| Formula | Symmetry | System | Theory | Remark | Highest Γ-point phonon frequency [cm⁻¹] |
|---|---|---|---|---|---|
| Mg2BeSe3 | #9 | on the lattice of Mg2BeS3 | HSE06 | without LO-TO splitting | 594 |
| In2Te | #63 | -1% biaxial strain in the (100) plane | r²SCAN | without LO-TO splitting | 110 |
| RhGa2 | #140 | - | HSE06 | doubtful; without LO-TO splitting | 251 |
| CsRb2NbSe3Te | Cm | - | r²SCAN | without LO-TO splitting | 319 |
| Ta2CrRu | #225 | - | HSE06 | without LO-TO splitting | 292 |
| BSi2As | #122 | at 1.5 GPa | HSE06 | without LO-TO splitting | 783 |
| MnP-type WP | Pnma | -1% biaxial strain in the (010) plane | HSE06 | without LO-TO splitting | 451 |
| SrInB2O6 | R-3 | - | PBEsol | without LO-TO splitting | 1235 |
| MgB2GeN4 | #121 | at 4 GPa | r²SCAN | without LO-TO splitting | 952 |
| VMn3Ge2C2 | #156 | - | r²SCAN | without LO-TO splitting | 634 |
| ordered Mg0.5Hg0.5Se | #115 | - | HSE06 | without LO-TO splitting | 276 |
| Ni2Sn | Fd-3m | - | PBEsol | without LO-TO splitting | 339 |
| Sn2ZnN | #194 | on the lattice of Ti2ZnN | CHGNet 0.3.0 (machine-learned potential) | without LO-TO splitting | 341 |
| MgSc2Pd3 | #123 | +3.6% uniaxial strain along [110], other dimensions held | HSE06 | without LO-TO splitting | 266 |
| Sr2TeI2 | #166 | - | optB88-vdW | without LO-TO splitting | 152 |
| RaMgPH | P3m1 | +1% biaxial strain in the (0001) plane | HSE06 | without LO-TO splitting | 1007 |